Pb4Se3Te in #65, neutral Se vacancy (V_Se) (site 2 of 2), vs. pure elements, 32 atoms/cell by DFT (r2SCAN) → ΔEf 2.67 eV
MgLaPt in #157, neutral C at an interstitial site (C_i), vs. pure elements, 27 atoms/cell by r²SCAN+SOC (remark: doubtful: it includes the strain energy of another functional's geometry) → ΔEf 1.12 eV
Hf4GaC2Se in #187, neutral C vacancy (V_C), vs. pure elements, 32 atoms/cell by DFT (PBEsol) → ΔEf 3.37 eV
NaSc2BiO6 in #146, neutral Bi vacancy (V_Bi), vs. pure elements, 40 atoms/cell by optPBE-vdW (remark: doubtful: it includes the strain energy of another functional's geometry) → ΔEf 9.23 eV
HfSnS3Te in #8, neutral Hf vacancy (V_Hf) (4-fold site), vs. pure elements, 24 atoms/cell by DFT (r2SCAN) (remark: doubtful: it includes the strain energy of another functional's geometry) → ΔEf 5.63 eV
YSc4CuS8 in #160, neutral S vacancy (V_S) (next to 4 Sc), vs. pure elements, 28 atoms/cell by DFT (r2SCAN) → ΔEf 4.91 eV
sodium germanate in #8, neutral O self-interstitial (O_i), vs. pure elements, 36 atoms/cell by GAM (remark: doubtful: it includes the strain energy of another functional's geometry) → ΔEf 1.88 eV
Sc6AlN7 in #12, neutral Sc vacancy (V_Sc) (site 3 of 3), vs. pure elements, 42 atoms/cell by r²SCAN+D3(BJ)-ATM → ΔEf 10.17 eV